Computed values

Compound  Space group  System  Functional  Result
MoBa₃O₆  C2/m, no. 12  (001) biaxial strain, ε = +0.75%  PBEsol  cell volume per atom 16.6 Å³ per atom
In₆ZnSiN₈  P4̄2m, no. 111  -  PET-MAD-S 1.6 (machine-learned potential)  isotropic shear modulus μ (Hill approximation) 62.96 GPa; VRH Young's modulus 165.6 GPa; stiffness matrix element C11 198.5 GPa; stiffness matrix element C12 125.6 GPa; stiffness matrix element C13 125.0 GPa; stiffness matrix element C33 196.3 GPa